[r²SCAN+rVV10] La2NiZn (P21/m, no. 11): rigidity modulus = 10 GPa, E-modulus = 28 GPa